Computed values

O adsorbed on monolayer Al on Pt(111) by the mean of r²SCAN and BEEF-vdW -> oxygen adsorption energy (θ = 1/4 ML) -4.70 eV, differential adsorption energy of oxygen on going from 1/4 to 1/2 monolayer -5.02 eV, oxygen adsorption energy for the coverage step from 1/2 to 1 ML -5.53 eV, ΔΦ at 1/4 ML 0.17 eV, O–surface stretching frequency at 1/4 ML 445 1/cm, energy to exchange the top two layers with adsorbed oxygen 1.3 eV per atom
a (10-13) grain boundary in Ru with O in hole 1 and O in hole 3 by r²SCAN (CP2K, on a learned potential's structure, mesh ang: 28, transmission mesh ang: 260) -> specific grain boundary resistance 0.849 fΩ m²
O/Cu(1 ML)/Rh/Cu(111) system subjected to +1% strain by RPA (VASP, free layers: 3, layers: 5) -> oxygen adsorption energy (θ = 1/4 ML) -2.01 eV, differential adsorption energy of oxygen on going from 1/4 to 1/2 monolayer -0.33 eV
a Σ19(116) grain boundary in Mo with C in hole 3 and S for its roomy atom and O for its tight atom by r²SCAN (VASP, on a learned potential's structure, cutoff ev: 450, mesh ang: 32, semicore: True) -> mean segregation energy ΔE_seg per point defect -1.53 eV, grain boundary energy per unit area -0.24 J m-2
Cu Σ5(310) grain boundary (structure 2) with C at interstitial site 1 and S substituted at the tight site by PET-MAD (a learned potential) -> mean segregation energy ΔE_seg per point defect -0.46 eV, grain boundary energy per unit area 0.55 J m-2, grain boundary expansion 1.11 Å
O/Ir(1 ML)/Pd(111) (ε = -3%) by BEEF-vdW (Quantum ESPRESSO, free layers: 2, k points: 12, layers: 4) -> oxygen adsorption energy (θ = 1/4 ML) -1.96 eV, differential adsorption energy of oxygen on going from 1/4 to 1/2 monolayer -1.46 eV
oxygen on a monolayer of Pd on Ag(111) at +4% strain by the mean of r²SCAN and BEEF-vdW -> oxygen adsorption energy (θ = 1/4 ML) -1.44 eV, ΔΦ at 1/4 ML 0.53 eV, energy to exchange the top two layers with adsorbed oxygen 0.27 eV per atom
P-for-Si substitution at plane 2, site 2 (4-fold coordinated by Si) in a-Ni0.50Si0.50-on-Si contact sample 2 by r²SCAN (VASP, relaxed) -> E_seg (bulk → site) -0.67 eV, change in n-type Schottky barrier height -0.397 eV, dopant-induced volume change -1.38 Å³